Calculated properties

formula, space group, functional, result
orthorhombic Al5As4InSb2, "Pmm2, no. 25", SevenNet-l3i5 (machine-learned potential), Debye characteristic temperature from elastic data 271.6 K
hexagonal FIn2Sb, "P-6m2, no. 187", rev-vdW-DF2, enthalpy of formation -0.68 eV per atom